First-principles data

r²SCAN on HSE06 geometries run on c-Si, Tc interstitial (Tcᵢ), charge -1, spin 1, about Td symmetry, nucleus: Si with 4 Si at 2.36 Å, 6.08 Å from the atom with the most spin, mean of 24 alike (remark: sensitive to the k-mesh; the isotropic part lacks core polarization) finished: isotropic part of the ²⁹Si hyperfine tensor = -3.17 MHz, anisotropic part b of the silicon-29 hyperfine interaction (where A∥ = a + 2b) = -0.33 MHz